near-interfacial germanium vacancy in a SiO2/Si0.5Ge0.5 heterostructure ((001) orientation, Si0.5Ge0.5 strained to match Si), z = 9.0 Å into Si0.5Ge0.5, with z = 0 at interface 2, site surrounded by 2 Ge and 2 Si nearest neighbours by HISS (remark: one site in one model; one charge is only metastable; the defect moves or rebonds away from this site; the same calculation in HSE06 missed its lab check) -> transition level above valence band of Si0.5Ge0.5 (-3/-4) 1.63 eV